Simulation summary

Within r2SCAN+rVV10, the reaction O-H* + Hf(OiPr)4 → O-Hf(OiPr)3* + iPrOH (Hf(OiPr)4 = tetraisopropoxohafnium) at a full inhibitor layer of (dimethylamino)trimethylsilane (bound by SiMe3(NMe2) + H* → SiC3H9* + C2H7N; 2.5 per nm²) on OH-terminated amorphous HfO₂ (6.7 OH nm⁻²) (supercell area of 1.19 nm²) (remark: not checked against measurements; a surface atom is drawn up, over an unknown barrier; one patch of a glass that a learned potential made) is found to have a ΔEr for forming the adsorbed products from the non-interacting reactants of -0.40 eV and a reaction energy from the separated reactants to the separated products of 0.34 eV.